First-principles data

Formula, System, Method, Remark, Result
otherwise H-saturated Si(001)(2×1), "reaction Ge2H6(g) → GeH3* + GeH3* (dissociative adsorption; GeH3 goes to the Si atom and GeH3 to the C atom) at the two atoms of one dimer (bare Si and bare C), 2.36 nm² cell", transition-state theory on ωB97M-V//r²SCAN+rVV10, r2SCAN+rVV10 missed its lab check on barriers, log10(k/s⁻¹) from the adsorbed state at 800 °C 9.6; log10(k/s⁻¹) from the adsorbed state at 1000 °C 10.0
"Mo(110) surface, no adsorbates or surface termination groups", "reaction NMe2* → MeN=CH2* + H* (ligand's decomposition on a metal; following HNMe2 → NMe2* + H), 1.12 nm² cell", transition-state theory on RPBE//r²SCAN+rVV10, -, lg(k/s⁻¹) at 100 °C 5.7; lg(k/s⁻¹) at 200 °C 7.2; lg(k/s⁻¹) at 300 °C 8.2; lg(k/s⁻¹) at 400 °C 8.9
(001)-oriented silicon with a chemisorbed hydrogen adlayer (2×1 reconstruction), "reaction SnCl2(g) + H* → SnHCl2* (insertion in a surface bond) at a surface Ge atom next to Si, 2.36 nm² cell", transition-state theory on r²SCAN+rVV10, not checked against measurements, log10(k/s⁻¹) from the adsorbed state at 800 °C 6.1; log10(k/s⁻¹) from the adsorbed state at 1000 °C 7.2
H-terminated Si(001)-(2×1) stepped surface whose SB step edges are rebonded, "reaction SiHCl3(g) + H* → SiHCl2* + HCl(g) (exchange with a surface group; the two bonds swap partners) at a surface Si atom that is rebonded to a step, 4.73 nm² cell", transition-state theory on r²SCAN+rVV10, not checked against measurements, log10(k/s⁻¹) from the adsorbed state at 800 °C 4.4
SiO2(101) surface (α-cristobalite) bearing 4.9 OH/nm² as single silanols, "reaction O-SiH(NMe2)2* + H2O + H2O → O-SiH(NMe2)(OH)* + HNMe2 + H2O (co-reactant's ligand exchange; following O-H* + SiH(NMe2)3 → O-SiH(NMe2)2* + HNMe2; the grafted Si is bonded to one O of the surface), 1.63 nm² cell", transition-state theory on RPBE//r²SCAN+rVV10, r2SCAN+rVV10 missed its lab check on barriers; the products lie above the transition state, log10(k/s⁻¹) from the adsorbed state at 100 °C -6.7; log10(k/s⁻¹) from the adsorbed state at 200 °C -3.0; log10(k/s⁻¹) from the adsorbed state at 300 °C -0.7; log10(k/s⁻¹) from the adsorbed state at 400 °C 1.0
Br-covered W(110) (3.5 Br atoms per nm² on the terrace), "etch step *WBr2 + *Br → WBr3(g) (the W is an adatom, and takes Br from the terrace), 1.13 nm² cell", transition-state theory on r²SCAN+rVV10, not checked against measurements; the products lie above the transition state, log10[k(25 °C)/s⁻¹] for crossing the barrier -7.5; log10[k(250 °C)/s⁻¹] for crossing the barrier 1.2; log10[k(600 °C)/s⁻¹] for crossing the barrier 5.8
Cl-covered Ru(0001) (1.0 Cl atoms per nm² on the terrace), "etch step *Ru + *Cl → RuCl(g) (the Ru is an adatom, and takes Cl from the terrace), 1.01 nm² cell", transition-state theory on r²SCAN+rVV10, not checked against measurements; a structure isn't fully relaxed; the products lie above the transition state, log10[k(25 °C)/s⁻¹] for crossing the barrier 5.1; log10[k(250 °C)/s⁻¹] for crossing the barrier 8.6; log10[k(600 °C)/s⁻¹] for crossing the barrier 10.4
OH-terminated α-Al2O3(0001) with a bridging-OH coverage of 15.3 per nm², "reaction O-H* + O-TiCl3* → (O)2TiCl2* + HCl (later ligand exchange; following O-H* + TiCl4 → O-TiCl3* + HCl; the grafted Ti is bonded to one O and two OH of the surface), 1.37 nm² cell", transition-state theory on RPBE//r²SCAN+rVV10, r2SCAN+rVV10 missed its lab check on barriers; the products lie above the transition state, lg(k/s⁻¹) at 100 °C 1.9; lg(k/s⁻¹) at 200 °C 4.2; lg(k/s⁻¹) at 300 °C 5.8; lg(k/s⁻¹) at 400 °C 6.8
otherwise clean AlN(10-10), "reaction NH2* → NH* + H* (decomposition of an adsorbed fragment; the group's H moves to a surface N atom that is three or more bonds from its site, and its N atom bonds to a surface Al atom that is two bonds from its site) at two bonded surface atoms (Al-NH2 and N-H), 1.23 nm² cell", transition-state theory on RPBE//r²SCAN+rVV10, r2SCAN+rVV10 missed its lab check on barriers, "lg(k/s⁻¹), intermediate → TS, at 1100 °C 8.2; lg(k/s⁻¹), intermediate → TS, at 1350 °C 9.0; lg(k/s⁻¹), intermediate → TS, at 1600 °C 9.5"
"a-InGaZnO4 surface, OH coverage 6.9 nm⁻²", "reaction O-H* + O-SiH(NMe2)2* → (O)2SiH(NMe2)* + HNMe2 (later ligand exchange; following O-H* + SiH(NMe2)3 → O-SiH(NMe2)2* + HNMe2; the grafted Si is bonded to one O of the surface), 1.16 nm² cell", transition-state theory on HSE06-D3(BJ)//r²SCAN+rVV10, r2SCAN+rVV10 missed its lab check on barriers; may be largely strain; one patch of a glass that a learned potential made, lg(k/s⁻¹) at 100 °C -4.9; lg(k/s⁻¹) at 200 °C -1.1; lg(k/s⁻¹) at 300 °C 1.4; lg(k/s⁻¹) at 400 °C 3.1
β-phase Si3N4(0001) with surface group densities of 6.0 nm⁻² (NH2) and 6.0 nm⁻² (NH), "reaction N-Hf(NH2)2(NEtMe)* + NH3 → N-Hf(NH2)3* + HNEtMe (co-reactant's ligand exchange; following N-H* + Hf(NEtMe)4 → N-Hf(NEtMe)3* + HNEtMe and then N-Hf(NEtMe)3* + NH3 → N-Hf(NH2)(NEtMe)2* + HNEtMe and then N-Hf(NH2)(NEtMe)2* + NH3 → N-Hf(NH2)2(NEtMe)* + HNEtMe; the grafted Hf is bonded to one NH and one NH2 of the surface), 1.50 nm² cell", transition-state theory on rev-vdW-DF2//r²SCAN+rVV10, r2SCAN+rVV10 missed its lab check on barriers, log10(k/s⁻¹) from the adsorbed state at 300 °C 6.7; log10(k/s⁻¹) from the adsorbed state at 400 °C 7.6
otherwise pristine InP(001)-2×4 in the mixed-dimer model, "reaction C2H5* → H* + C2H4(g) (β-hydride elimination; the group's β H atom goes to a surface P atom that is bonded to its site) at the two atoms of one dimer (In-C2H5 and bare P), 2.77 nm² cell", transition-state theory on RPBE//r²SCAN+rVV10, not checked against measurements, lg(k/s⁻¹) at 400 °C 4.1; lg(k/s⁻¹) at 550 °C 5.6; lg(k/s⁻¹) at 700 °C 6.7
otherwise clean Si(001)-(2×1) with one subsurface Ga atom directly below the reaction site, "reaction H* + H* → H2(g) (recombinative desorption) at neighbouring atoms of two dimers in one row (Si-H and Si-H), 2.36 nm² cell", transition-state theory on rev-vdW-DF2//r²SCAN+rVV10, r2SCAN+rVV10 missed its lab check on barriers; a bare dimer is flat rather than buckled in some state, lg(k/s⁻¹) at 400 °C 0.2; lg(k/s⁻¹) at 600 °C 3.5; lg(k/s⁻¹) at 800 °C 5.5; lg(k/s⁻¹) at 1000 °C 6.9
m-HfO2(001) surface hydroxylated with 7.6 bridge-bonded OH per nm², "reaction O-H* + (O)2HfCl2* → (O)3HfCl* + HCl (later ligand exchange; following O-H* + HfCl4 → O-HfCl3* + HCl and then O-H* + O-HfCl3* → (O)2HfCl2* + HCl; the grafted Hf is bonded to three O of the surface; one surface proton has also moved), 1.06 nm² cell", transition-state theory on RPBE//r²SCAN+rVV10, r2SCAN+rVV10 missed its lab check on barriers; may be largely strain; the products lie above the transition state; the saddle may be that of another motion, lg(k/s⁻¹) at 100 °C 4.3; lg(k/s⁻¹) at 200 °C 6.4; lg(k/s⁻¹) at 300 °C 7.7; lg(k/s⁻¹) at 400 °C 8.7
"Ge(100)-(2×1), with one H on each dimer atom", "reaction Ge-H* + HfCl4 → Ge-Cl* + HfHCl3 (ligand's swap with surface hydrogen), 1.28 nm² cell", transition-state theory on rev-vdW-DF2//r²SCAN+rVV10, not checked against measurements; the products lie above the transition state, log10(k/s⁻¹) from the adsorbed state at 300 °C 2.7; log10(k/s⁻¹) from the adsorbed state at 400 °C 4.2
"Ir(111) surface, no adsorbates or surface termination groups", "reaction WCl5 → WCl4* + Cl* (dissociative adsorption), 1.02 nm² cell", transition-state theory on RPBE//r²SCAN+rVV10, r2SCAN+rVV10 missed its lab check on barriers, log10(k/s⁻¹) from the adsorbed state at 100 °C 9.7; log10(k/s⁻¹) from the adsorbed state at 200 °C 10.3; log10(k/s⁻¹) from the adsorbed state at 300 °C 10.8; log10(k/s⁻¹) from the adsorbed state at 400 °C 11.1
clean (10-10) facet of GaN, "etch step *NH2 + *NH → *N + NH3(g) (NH3 forming from NH2 and a neighbouring NH; once the site has reacted with 3 HF), 0.99 nm² cell", transition-state theory on rev-vdW-DF2//r²SCAN+rVV10, not checked against measurements; the initial surface may have a lower form; the products lie above the transition state, common logarithm of the barrier-crossing rate coefficient in s⁻¹ at 25 °C -33.3; common logarithm of the barrier-crossing rate coefficient in s⁻¹ at 250 °C -13.0; common logarithm of the barrier-crossing rate coefficient in s⁻¹ at 600 °C -2.2
HfF4(100) with a single HfF4 unit added, "ligand transfer F* + AlCl(CH3)2 → CH3* + AlFCl(CH3), which hands CH3 to the added Hf atom (originally bonded to 6 F), 1.52 nm² cell", transition-state theory on ωB97M-V//r²SCAN+rVV10, r2SCAN+rVV10 missed its lab check on barriers; a higher saddle may lie on the way; the barrier may be largely the molecule's release from another site; the products lie above the transition state, log10(k/s⁻¹) from the adsorbed state at 150 °C -2.2; log10(k/s⁻¹) from the adsorbed state at 250 °C 0.4; log10(k/s⁻¹) from the adsorbed state at 350 °C 2.2
biaxially strained (−1.5%) clean Si(001)-(2×1), "reaction Bi (second layer) + Si (top layer) → Bi (top layer) + Si (second layer) (direct exchange between the top two layers; the two bonded atoms swap places directly, with no adatom or vacancy to help), 2.29 nm² cell", transition-state theory on rev-vdW-DF2//r²SCAN+rVV10, not checked against measurements, "lg(k/s⁻¹), intermediate → TS, at 400 °C 9.9; lg(k/s⁻¹), intermediate → TS, at 600 °C 10.7; lg(k/s⁻¹), intermediate → TS, at 800 °C 11.2; lg(k/s⁻¹), intermediate → TS, at 1000 °C 11.5"
clean InP(110), "reaction Ga (adatom) + In (top layer) → Ga (top layer) + In (adatom) (an adatom's exchange into the top layer), 1.47 nm² cell", transition-state theory on RPBE//r²SCAN+rVV10, not checked against measurements, lg(k/s⁻¹) at 400 °C 4.4; lg(k/s⁻¹) at 550 °C 5.8; lg(k/s⁻¹) at 700 °C 6.8
"hydroxylated β-Ga2O3(010), with 5.8 terminal OH and 5.8 bridging OH per nm²", "reaction O-H* + HfCl4 → O-HfCl3* + HCl (first ligand exchange), 1.37 nm² cell", transition-state theory on RPBE//r²SCAN+rVV10, r2SCAN+rVV10 missed its lab check on barriers; a higher saddle may lie on the way; the products lie above the transition state, log10(k/s⁻¹) from the adsorbed state at 100 °C -6.4; log10(k/s⁻¹) from the adsorbed state at 200 °C -2.2; log10(k/s⁻¹) from the adsorbed state at 300 °C 0.5; log10(k/s⁻¹) from the adsorbed state at 400 °C 2.4
"H-terminated Si0.75Ge0.25(001)-(2×1), pseudomorphically strained to Si (−1.0%)", "reaction H* + H* → H2(g) (recombinative desorption) at the two atoms of one dimer (Si-H and Si-H), 2.36 nm² cell", transition-state theory on r²SCAN+rVV10, this method missed its lab check on barriers; one random arrangement of the alloy, lg(k/s⁻¹) at 400 °C -6.2; lg(k/s⁻¹) at 600 °C -1.7; lg(k/s⁻¹) at 800 °C 1.2; lg(k/s⁻¹) at 1000 °C 3.1
pristine rutile SnO2(110), "ligand transfer O* + SOCl2 → O-SOCl* + Cl*, which hands Cl to a top Sn atom (originally bonded to 5 O), 1.29 nm² cell", transition-state theory on r²SCAN+rVV10, not checked against measurements; a barrierless path may exist; a lower path may exist; sensitive to the slab's thickness, log10(k/s⁻¹) from the adsorbed state at 150 °C 11.9; log10(k/s⁻¹) from the adsorbed state at 250 °C 12.0; log10(k/s⁻¹) from the adsorbed state at 350 °C 12.1